At the G0W0 with spin-orbit coupling level, tetragonal Ga₂GeSe [I4̄2d] shows a theoretical E_g of 1.24 eV.
According to r²SCAN+rVV10, a trigonal Bi₂Se(101̄4) slab [P3̄m1] has a work function φ of 4.04 eV.
According to r2SCAN, orthorhombic Ca₂PrRh [Cmcm] (remark: 4f moments left out) has a total magnetic moment per atom of 0.00 Bohr magnetons per atom.
According to r²SCAN's bands fitted to HSE06's (with spin-orbit coupling), rock-salt strontium telluride has a SOC-included HSE06 gap of the input bands of 2.15 eV.